Computed values

Task: estimate the RPBE on r2SCAN geometries result for Bi solute in C1 Ta2 [P-3m1] (element-rich limits at μ_i = μ_i(pure element) or where a vacancy formation energy reaches zero, other compounds neglected) (remark: the same calculation in r2SCAN missed its lab check).
Answer: equilibrium activation energy of diffusion by Ta vacancies, from its most stable site (Ta-rich) 7.81 eV and equilibrium activation energy of diffusion by Ta vacancies, from its most stable site (C-rich) 6.82 eV

Task: estimate the r2SCAN on HSE06 geometries result for B on Si's site next to vanadium (V, which isn't a vacancy) on Si's site in 4H-SiC [P63mc] (4H polytype, charge -1, spin 1/2, on the hexagonal site of Si and the quasi-cubic site of Si, about C1 symmetry, nucleus: Si with 4 C at 1.85 to 1.89 Å, 3.11 Å from the atom with the most spin).
Answer: net spin on the atom (in its Voronoi cell) 0.012 electrons

Task: estimate the hybrid DFT (HSE06) result for a vacancy–Si defect pair (VO–SiHf) in Hf1 O4 Zr1 [Pc] (polar orthorhombic phase, Hf and Zr in alternate (001) planes, charge +1, spin 1/2, on the O site with 2 Hf and 2 Zr at a mean 2.19 Å, about C1 symmetry, nucleus: Si with 5 O at 1.72 to 1.87 Å, part of the defect, 3.79 Å from the atom with the most spin) (remark: this charge is never the stable one; the isotropic part lacks core polarization).
Answer: isotropic ²⁹Si hyperfine coupling a -6.19 MHz and axial ²⁹Si hyperfine coupling b (A∥ = a + 2b) -0.39 MHz

Q: What does rev-vdW-DF2 give for the band of the antisymmetric Hf-O stretch of O bonded to C and Hf (one mode per cell) at the reacting site after the step O-Hf(OMe)3* → O-HfH(OMe)2* + H2C=O (earlier: Hf(OMe)4 monomer binds at O-H and loses OMe as MeOH) on α-cristobalite SiO2(101) surface with 4.9 single silanol groups per nm² (computational cell 1.6 nm² in area) (remark: such values missed their lab check in r2SCAN+rVV10; the product may have lower forms; less sure, as it couples to atoms that were held)?
A: The harmonic wavenumber is 450 cm-1.

Task: estimate the DFT (r2SCAN) result for Be migration by the vacancy mechanism in ZrN [Fm-3m] (on N's site, paired with a vacancy of N, rich limits set by the pure elements or spontaneous vacancies, ignoring other compounds) (remark: this method missed its lab check; diffusion in real samples may be far faster).
Answer: activation energy of diffusion with equilibrium vacancies (Zr-rich) 3.38 eV and activation energy of diffusion with equilibrium vacancies (N-rich) 5.60 eV

Task: estimate the LAK on r2SCAN geometries result for an O atom (bonded to 1 In and 2 Ga; 3.12 Å from the defect) at interstitial H (charge +1; as a hydroxyl; nearest metals Ga at 2.4 Å, Ga at 2.7 Å, Ga at 2.7 Å, Ga at 3.4 Å and In at 3.5 Å) in a-InGaZnO (In:Ga:Zn = 2:3:1) (remark: such values missed their lab check; a learned potential made the glass; the sign means little, as η is near 1).
Answer: quadrupole coupling C_Q of ¹⁷O 3.29 MHz

Q: What does optB88-vdW on rev-vdW-DF2 geometries give for an ordered monolayer of the carboxylic acid C5H10O2 (R-COOH → RCOO* + ½ H2, R = butyl) on clean Rh(111) (grafting density 4.02 molecules/nm², 1 per simulation cell) (remark: not checked against measurements)?
A: The reaction energy per molecule (from the uncoated surface and the gas, negative if favourable) is -1.35 eV.

Q: What does harmonic transition-state theory on rev-vdW-DF2 give for the reaction HfH(NH2)CpCl* → HfH(NH2)Cl* + (Cp)* on Hf/N-terminated HfN(100) (remark: this method missed its lab check on barriers)?
A: The log10 of the forward rate constant in s⁻¹ (200 °C) is -6.5, the log10 of the forward rate constant in s⁻¹ (300 °C) is -3.0, the log10 of the forward rate constant in s⁻¹ (400 °C) is -0.6 and the log10 of the backward rate constant in s⁻¹ (300 °C, per site at unit coverages) is 2.4.

Q: What does r2SCAN+rVV10//rev-vdW-DF2 give for the reaction Cu(P(CH3)3)(acac)* → Cu(P(CH3)3)* + acac* on Al-terminated θ-CuAl2(001) precovered with 16.4 H per nm² (1.83 nm² cell, acac: acetylacetonate) (remark: the same calculation in rev-vdW-DF2 missed its lab check on clean surfaces' barriers; the surface itself rearranges; the layer rearranges into a higher form than its reference, and a lower one may exist; may include a further rebuilding of the surface; the clean surface's value is doubtful; further bonds break past the saddle)?
A: The energy of the transition state less that on the clean surface, both relative to the gas is 1.13 eV.

Q: What does DFT (r2SCAN) give for an In atom (bonded to 6 O; 3.45 Å from the defect) at an O vacancy (charge +2; the missing O was bonded to 1 In and 2 Ga; nearest metals Ga at 2.1 Å, Ga at 2.2 Å, In at 2.8 Å, In at 3.4 Å and In at 3.5 Å) in a-InGaZnO (In:Ga:Zn = 3:1:1) (remark: such values missed their lab check, which had only other elements; a learned potential made the glass)?
A: The quadrupole coupling C_Q of ¹¹⁵In is 165 MHz and the field-gradient asymmetry η is 0.61.

Q: What does harmonic transition-state theory on RPBE//rev-vdW-DF2 give for the reaction AlH3Cl* → AlH2Cl* + H* on Mo(110) (remark: a bond is so stretched that an adsorbate may be little more than its pieces; the path may not begin at the reactant's pose; no saddle was found on the path)?
A: The log10 of the forward rate constant in s⁻¹ (200 °C) is 9.5, the log10 of the forward rate constant in s⁻¹ (300 °C) is 10.1 and the log10 of the forward rate constant in s⁻¹ (400 °C) is 10.5.

Q: What does hybrid DFT (HSE06) give for B on C's site next to S on C's site in C [Fd-3m] (charge 0, spin 1/2, about Cs symmetry, nucleus: C with 4 C at 1.53 to 1.56 Å, 2.47 Å from the atom with the most spin, mean of 2 alike)?
A: The isotropic ¹³C hyperfine coupling a is 42.3 MHz, the axial ¹³C hyperfine coupling b (A∥ = a + 2b) is 0.95 MHz, the net spin on the atom (in its Voronoi cell) is 0.021 electrons, the net s spin on the atom (in its PAW sphere) is 0.005 electrons and the net p spin on the atom (in its PAW sphere) is 0.001 electrons.

Q: What does r2SCAN ΔSCF on r2SCAN+rVV10 geometries give for an O atom (in Cl2OV; bonded to V; accepting an H bond from O) of the adsorbed product of the step O-H* + VOCl3 → O-VOCl2* + HCl on hydroxylated α-Al2O3(0001) (15.3 bridging OH/nm²) (adsorbate coverage of 0.73 per nm²) (remark: its lab check passed, but had no case like this; the product may have lower forms)?
A: The initial-state part of the O 1s shift (relative to the substrate's own line) is 1.86 eV.

Task: estimate the hybrid DFT (HSE06) result for a Sn–Nb defect pair (SnHf–NbHf) in monoclinic HfO2 [P21/c] (charge -2, spin 1/2, about C1 symmetry, nucleus: O with 1 Hf at 2.01 Å, 1 Nb at 2.02 Å and 1 Sn at 2.25 Å, 2.02 Å from the atom with the most spin).
Answer: isotropic ¹⁷O hyperfine coupling a 4.29 MHz, axial ¹⁷O hyperfine coupling b (A∥ = a + 2b) -5.06 MHz, quadrupole coupling eQVzz/h of ¹⁷O 2.02 MHz, field-gradient asymmetry η 0.34, net spin on the atom (in its Voronoi cell) 0.041 electrons and net p spin on the atom (in its PAW sphere) 0.009 electrons

Task: estimate the r2SCAN+rVV10 result for the reaction Hf-O + NH3 → Hf-NH2 + H-O of one molecule with one Hf-O bond in amorphous HfAl2O5 (at one 3.89 Å bond picked for a low transition state, with the attacked Hf bonded to 6 O, and the leaving O to 1 Al and 2 Hf at angles of 64°, 67° and 134° to the bond, with the molecule beside it, before it reacts) (remark: a learned potential made the glass; other bonds change too).
Answer: distance from the attacked Hf to the leaving O 3.84 Å, distance from the attacked Hf to the molecule's N 2.61 Å, distance from the molecule's N to the transferred H 1.02 Å and distance from the leaving O to the transferred H 2.28 Å

Task: estimate the DFT (r2SCAN) result for a Ga atom (bonded to 5 O; 2.39 Å from the defect) at interstitial H (charge +1; as a hydroxyl; nearest metals Ga at 2.3 Å, Ga at 2.4 Å, Ga at 2.6 Å, Zn at 2.6 Å and Ga at 3.1 Å) in amorphous GaZnO_x (Ga/Zn = 5/1) (remark: not checked against measurements; a learned potential made the glass; without the cell's charged background, about 0.2 eV higher per unit of positive charge; with the core hole its sign may differ).
Answer: initial-state Ga 1s binding-energy shift (relative to its element's mean in the defect-free film) 0.58 eV and initial-state Ga 1s binding-energy shift (relative to the same atom without the defect) 0.19 eV

Q: What does PBEsol ΔSCF on r2SCAN+rVV10 geometries give for a C atom (bonded to 2 H, O and C) of intact adsorbed EtOH on bare Si(111), with adatoms and rest atoms (2×2) (coverage 0.65 per nm²) (remark: the real surface's full reconstruction is left out; less sure, as electrons probably drifted into a level that the hole pulls down)?
A: The core-level C 1s binding energy (from the vacuum level of the adsorbate-free surface, calibrated to one measured line) is 292.38 eV.

Q: What does optB88-vdW//rev-vdW-DF2 give for SiH3CH3 adsorbed on Si-terminated Mo3Si(110) precovered with 17.7 F per nm² (1.35 nm² cell) (remark: the same calculation in rev-vdW-DF2 missed its lab check on clean surfaces; the surface itself rearranges)?
A: The adsorption energy (negative if bound) is -0.37 eV.

Task: estimate the RPBE//r2SCAN+rVV10 result for the removal of one surface atom as CuBr(g) on initially bare (111)-oriented Cu2O after a surface uptake of 0.8 × 10¹⁴ HBr/cm² (periodic surface cell, 1.24 nm² in area) (remark: not checked against measurements; a rebuilt layer, which a real surface needn't reach; an upper bound; its electronic state is in doubt).
Answer: removal energy (at the easiest site found, with any ligands taken from the surface) 2.13 eV

Q: What does hybrid DFT (HSE06) give for a Si vacancy near the interface of SiO2 on relaxed Si0.5Ge0.5(001) (4.9 Å into the Si0.5Ge0.5 from interface 2, at a site bonded to 2 Ge + 2 Si) (remark: one site in one model)?
A: The net spin moment (charge state +1) is 1 μB, the shortest distance across the vacancy, Si-Ge (charge state +1) is 2.91 Å and the largest Hirshfeld spin of one atom, on Si (charge state +1) is 0.47 μB.

Task: estimate the ωB97M-V/SMD//B3LYP-D4 result for Si-O bond rupture in the Si(CH2OH)(OH)2-OSiH3 model cluster by HF2⁻(aq), representing a low-k film or a silane monolayer (with 3 extra explicit water molecules and 1 M etchant, via an associative route) (remark: this method missed its lab check).
Answer: Gibbs energy of the reactant complex relative to the separated reactants (25 °C) 10.5 kJ/mol, Gibbs energy of the first transition state relative to the separated reactants (Si-F forms, 25 °C) 38.3 kJ/mol, Gibbs energy of the intermediate relative to the separated reactants (adduct, 25 °C) 25.0 kJ/mol, Gibbs energy of the second transition state relative to the separated reactants (Si-O breaks and H transfer, 25 °C) 41.1 kJ/mol and Gibbs energy of the product complex relative to the separated reactants (25 °C) 16.2 kJ/mol

Q: What does LAK on r2SCAN geometries give for an O atom (neighbours Ga at 1.90 Å (which has 4 O), In at 2.28 Å (5 O), In at 2.34 Å (6 O), In at 2.35 Å (5 O); 2.48 Å from the defect) at an O vacancy (charge 0; the missing O was bonded to 4 In; nearest metals In at 1.7 Å, In at 2.1 Å, In at 2.1 Å, In at 2.3 Å and Ga at 3.3 Å) in a-InGaZnO (In:Ga:Zn = 3:2:1) (remark: such values missed their lab check; a learned potential made the glass)?
A: The quadrupole coupling C_Q of ¹⁷O is -1.93 MHz and the field-gradient asymmetry η is 0.32.

Task: estimate the r2SCAN ΔSCF result for a random atom in amorphous GaZnO_x (Ga/Zn = 1/1) (pristine) (remark: not checked against measurements; a learned potential made the glass).
Answer: core-level Ga 2p binding-energy shift (relative to its element's mean in the defect-free film, mean over 16 sites) -0.02 eV, core-level Ga 2p binding-energy shift (relative to its element's mean in the defect-free film, lowest of 16 sites) -0.38 eV, core-level Ga 2p binding-energy shift (relative to its element's mean in the defect-free film, highest of 16 sites) 0.37 eV, scatter (1σ) of the core-level Ga 2p binding-energy shift (over 16 sites) 0.21 eV, core-level Ga 2p binding-energy shift (relative to its element's mean in the defect-free film, mean over the 13 sites where it's bonded to 4 O) 0.00 eV and core-level Ga 2p binding-energy shift (relative to its element's mean in the defect-free film, mean over the 3 sites where it's bonded to 5 O) -0.12 eV

Q: What does RPBE on rescaled r2SCAN geometries give for a free-standing 0.65 nm thick (111) film of Al2Sc [Fd-3m] (5 atomic layers, both faces Al-terminated and cut 1.64 Å above the next Sc layer) (remark: this method missed its lab check on elements' work functions)?
A: The work function is 4.33 eV.